Calculated properties

Compound; Space group; experimental value; Theory; Computed bandgap energy [eV]
RbHgH3 (rubidium mercury hydride); Pm-3m, No. 221; -; DFT (r2SCAN); 0.00
ZrTi2N3 (zirconium titanium nitride); P-3m1, No. 164; -; RPBE; 0.00
GaN (gallium nitride); -; band gap 3.5 eV (hexagonal, 0 K); GW (G₀W₀@PBE); 2.91
RuPdGeSi; P2_1, No. 4; -; DFT (r2SCAN); 0.00